{"formula": "TlGaSSe", "sg": "C2/m", "xc": "r²SCAN+rVV10", "theoretical density [g cm⁻³]": 6.499, "average nearest-neighbour interatomic distance [angstrom]": 2.528, "lattice parameter a [angstrom]": 10.73, "b [angstrom]": 3.901, "unit cell dimension c [angstrom]": 9.972, "angle between the a and c axes of the conventional cell [degrees]": 109.5}
{"formula": "cinnabar (HgS)", "sg": "P3221", "xc": "r²SCAN", "theoretical density [g cm⁻³]": 7.602, "average nearest-neighbour interatomic distance [angstrom]": 2.381, "unit cell dimension c [angstrom]": 9.647, "measured": "density = 8.1 g/cm³ (cinnabar), a = 4.149, c = 9.495 Å (α, cinnabar)"}
{"formula": "CsTaO3", "sg": "Cmmm", "xc": "HSE06", "theoretical density [g cm⁻³]": 8.127, "average nearest-neighbour interatomic distance [angstrom]": 2.182, "lattice parameter a [angstrom]": 6.167, "b [angstrom]": 12.01, "unit cell dimension c [angstrom]": 3.992, "mean distance d_avg of the 12 nearest atoms from the Cs site [angstrom]": 3.023}
{"formula": "La6BiPSe4", "sg": "C2/m", "xc": "r²SCAN", "theoretical density [g cm⁻³]": 6.461, "average nearest-neighbour interatomic distance [angstrom]": 3.054, "lattice parameter a [angstrom]": 22.62, "b [angstrom]": 4.373, "unit cell dimension c [angstrom]": 7.656, "angle between the a and c axes of the conventional cell [degrees]": 109.5}